Calculated properties

At the r2SCAN level, Al_Si at a 90° Si-core Shockley partial on the (0001) basal plane of hexagonal SiC (No. 186) (4H polytype, Burgers vector 1/3⟨1-100⟩, line along ⟨11-20⟩, glide plane (0001), core structure: glide set, with the single-period reconstruction, one defect per 12.3 Å of line) shows a d_min(Al–X) in bulk, X = any neighboring atom, charge state -1 of 1.97 Å and a Löwdin charge of Al in the bulk, charge state -1 of 0.83 e.